DFT results

Compound & Symmetry & System & Functional & Result \\
\hline
orthorhombic Ni$_4$GaSi & No. 31 & - & DFT (r2SCAN) & magnetic moment per atom 0.00 μB per atom \\
monoclinic NpOsPt & No. 8 & - & DFT (PBE) & volume 18.4 Å³ per atom \\
hexagonal LiTi$_3$C$_2$ & No. 194 & - & DFT (r2SCAN) & formation energy -0.64 eV/atom \\
orthorhombic MnNi$_3$N & No. 47 & - & r2SCAN+rVV10 & volumetric mass density 7.83 g cm⁻³; energy relative to the most stable decomposition products 190 meV atom⁻¹; E$_{coh}$ 4.67 eV/atom; DOS(E$_F$) 0.35 per eV per atom \\
orthorhombic AcThS$_3$ & No. 62 & - & r2SCAN+rVV10 & magnetic moment per atom 0.00 μB per atom \\
hexagonal WBe$_3$B$_2$ & No. 191 & - & DFT (r2SCAN) & volume 8.1 Å³ per atom \\
orthorhombic Pd$_3$Ga & No. 63 & - & DFT (PBE) & volumetric mass density 10.68 g cm⁻³; energy relative to the most stable decomposition products 16 meV atom⁻¹; E$_{coh}$ 3.92 eV/atom; DOS(E$_F$) 0.38 per eV per atom \\
tetragonal TlBi$_2$O$_4$Cl & No. 123 & - & hybrid DFT (HSE06) & magnetic moment per atom 0.00 μB per atom \\
tetragonal CaLa$_2$Se$_4$ & No. 123 & - & r2SCAN+rVV10 & formation energy -2.11 eV/atom \\
monoclinic CsInBiSb & No. 7 & temperature: 300, doping: 20 & DFT (r2SCAN) & complexity factor (p-type, 10²⁰ carriers/cm³, 300 K) 1.6; p-type PF_max (300 K, τ = 10 fs) 5.8 μW/(cm K²); doping-optimized p-type power factor along the most favorable axis at room temperature for a 10 fs scattering time 11.0 μW/(cm K²); ratio of the maximum p-type power factor along the best axis to the worst-axis power factor at the same carrier concentration and 300 K 379.2 \\
Ba4CoNbO8 & Cmmm & - & r2SCAN+U & volumetric mass density 6.21 g cm⁻³; energy relative to the most stable decomposition products -23 meV atom⁻¹ \\
hexagonal SrCoOSe & No. 186 & - & r2SCAN+rVV10 & largest atomic magnetic moment 2.16 Bohr magnetons; magnetisation μ$_{0M}$ 0.00 T \\